DFT results

crystal, symmetry, case, method, density of states within about 0.4 eV of the Fermi level [states/eV per atom]
PdTe, "R-3m, no. 166", "substitutional Se impurity at the Te site, 1/14 substitution", rVV10, 0.566